Q: What does r2SCAN+U give for tetragonal Mo₂YLaO₈ (I4̄, tetragonal)?
A: The calculated band gap is 1.20 eV.